Calculated properties

crystal, symmetry, system, functional, computed band gap [eV]
BaSr8MgLa2, Imm2, -, HSE03, 0.0
Sr4Rh2Au2CN, I4/mmm, -, HSE06, 0.0
CaZrIr2Al, I-4m2, -, LDA, 0.0
Mg2Pd2Ga3, -, "slab cut parallel to the (001) plane, roughly 12 angstroms thick, using the ordered phase's crystallographic axes, outermost gallium atoms replaced by aluminum", HSE12s, 0.0